Calculated properties

## gas-phase EI fragmentation pathway AlCl(NCO) + e⁻ → [AlCl]⁺ + NCO + 2e⁻
CCSD(T)//ωB97X-D3(BJ) results
remark: not checked against measurements
thermodynamic energy threshold E_thr at 0 K: 12.38 eV

## the gas-phase dissociative electron attachment e⁻ + AlCl2(NHMe) → AlCl2⁻ + NHMe
CCSD(T)//ωB97X-D3(BJ) results
remark: not checked against measurements
thermodynamic energy threshold E_thr at 0 K: 1.98 eV